Compound	Symmetry	Functional	Calculated band gap [eV]	experimental value
A15 niobium-germanium	-	DFT (r2SCAN)	0.0	band gap 0 eV (A15, a metal, no gap)
tetragonal Ba<sub>5</sub>CAs<sub>2</sub>	I4/m, tetragonal	DFT (r2SCAN)	0.0	-
monoclinic In<sub>3</sub>BiTe<sub>6</sub>	P2<sub>1</sub>/m, monoclinic	DFT (r2SCAN)	0.3	-
tetragonal BeCu<sub>2</sub>GeSe<sub>4</sub>	I-4, tetragonal	hybrid DFT (HSE06)	1.4	-